Computed values

## pyridine adsorbed on bare β-Si3N4(10-10), coverage 0.76 per nm², intact
r2SCAN+rVV10 results
remark: the gap nearly closes, so it's sensitive to the cell and method; a bond of the surface opens
shortest adsorbate–surface N–Si distance: 1.86 angstrom
maximum change in C–N bond length upon adsorption: 0.015 angstrom
largest change in C–C bond distance upon adsorption: -0.012 angstrom

## SiH3N(CH3)2 adsorbed on the NiSi (010) facet terminated by nickel and silicon (b axis shortest, c axis longest)
rev-vdW-DF2 results
remark: some starts fell apart, so it may be short-lived
shortest N-Si distance (adsorbate N, surface Si): 1.91 angstrom
nearest-neighbor distance from adsorbate Si to surface Si: 2.38 angstrom
shortest Si-Ni distance (adsorbate Si, surface Ni): 2.47 angstrom
shortest H-Ni distance (adsorbate H, surface Ni): 1.57 angstrom
maximum C–N bond distance in the adsorbate: 1.49 angstrom
r(N–Si) within the adsorbate: 2.04 angstrom